Calculated properties

Within BEEF-vdW, TiPd6Bi in P4/mmm is found to have a volume of 16.8 Å³ per atom. Pd5Cu2Sb in I4/mmm was studied in r²SCAN, where its density of states within about 0.2 eV of the Fermi level equals 0.440 states/eV per atom. Ag7Au in C2/m was studied in r²SCAN, where its density equals 11.42 g/cm³, its mean distance to the nearest neighbour equals 2.878 Å, its lattice constant a equals 9.646 Å, its lattice constant b equals 2.878 Å, its lattice constant c equals 10.12 Å and its β of the conventional cell equals 99.67 °. Within PET-OMAD-S (machine-learned potential), Mg3In2Pb3 in Immm is found to have a shear modulus (Hill average) of 8.21 GPa, a Young's modulus (Hill average) of 23.07 GPa, a Poisson's ratio (Hill average) of 0.406, a longitudinal speed of sound in a polycrystal of 2.612 km/s, a transverse speed of sound in a polycrystal of 1.041 km/s and an elastic Debye temperature of 119.5 K. Within PET-OMat-S (machine-learned potential), Ru5Co7 in P3m1 is found to have a volume of 12.2 Å³ per atom. Within GGA-PBEsol, Co2NbGe2 in P4/mbm is found to have a lowest optical phonon at the zone centre (negative if imaginary) of 78.04 cm⁻¹. SbAlO3 in Cm (on the lattice of SbGaO3) was studied in GGA-PBEsol (remark: doubtful: two programs disagree under PBEsol), where its hole mass (harmonic mean over directions) equals 1.354 m_e. Within vdW-DF2, InAl5PSb5 in P3m1 is found to have a shear modulus (Hill average) of 25.22 GPa, a Young's modulus (Hill average) of 62.74 GPa, an elastic constant C11 of 76.85 GPa, an elastic constant C12 of 24.89 GPa, an elastic constant C13 of 18.94 GPa and an elastic constant C33 of 87.98 GPa. ilmenite-type nickel titanium oxide (+2% uniaxial strain along [0001], other dimensions held) was studied in HSE, where its mean distance to the nearest neighbour equals 1.903 Å, its shortest distance from Ti to its first shell of neighbours equals 1.861 Å and its longest distance from Ti to its first shell of neighbours equals 2.107 Å. Within AM05, CaPtN in P42/mmc (remark: doubtful: it includes the strain energy of another functional's geometry) is found to have a formation energy of -0.70 eV per atom. FeIrPtGa in F-43m (on the lattice of FeIrNiGa) was studied in optB88-vdW, where its net magnetic moment equals 0.82 μB per atom. HfFeAl5 in P4/mmm (-3.6% biaxial strain in the (110) plane) was studied in DFT-LDA (remark: doubtful: the average over energy may be far from the value at the Fermi level itself, and can even change the other way), where its density of states within about 0.2 eV of the Fermi level equals 0.372 states/eV per atom. Ni3Pt4Cu in P4/mmm (+2% uniaxial strain along [001]) was studied in r²SCAN, where its net magnetic moment equals 0.52 μB per atom. CoRh6Pt in P4/mmm was studied in BEEF-vdW, where its density of states within about 0.4 eV of the Fermi level equals 1.444 states/eV per atom and its largest spin moment on one atom equals 1.733 μB. Within PET-OMat-S (machine-learned potential), Ta3W2Co in Cmmm is found to have a bulk modulus of 222 GPa. Within MACE-MPA-0 (machine-learned potential), IrCo2AgAl4 in R-3m is found to have a shear modulus (Hill average) of 57.80 GPa, a Young's modulus (Hill average) of 155.0 GPa, an elastic constant C11 of 263.8 GPa, an elastic constant C12 of 122.5 GPa, an elastic constant C13 of 102.3 GPa and an elastic constant C33 of 282.2 GPa. Within GAM, Ti4TaCrB4 in P3m1 is found to have a net magnetic moment of 0.19 μB per atom. KScSiSe2S2 in P2_1 was studied in MACE-MPA-0 (machine-learned potential), where its bulk modulus equals 23 GPa. Zr3As in I-4 was studied in r²SCAN, where its volume equals 20.9 Å³ per atom. In4BPAs4 in Imm2 was studied in GGA-PBEsol, where its formation energy equals -0.02 eV per atom. Within r²SCAN+D3(BJ), NbWMoS6 in P3m1 (-3% uniaxial strain along [11-20]) is found to have a volume of 17.9 Å³ per atom. Within GGA-PBEsol, copper(I) gallium oxide (CuGaO2) in C2 is found to have a formation energy of -1.25 eV per atom. Within PET-OMat-S (machine-learned potential), WCoRu3 in Cm is found to have a lowest optical phonon at the zone centre (negative if imaginary) of 130.9 cm⁻¹. Within HSE06+D3(BJ), Ta2Sn3Te10 in P-3m1 (+3% biaxial strain in the (0001) plane, other dimensions held) is found to have a computed band gap of 0.00 eV.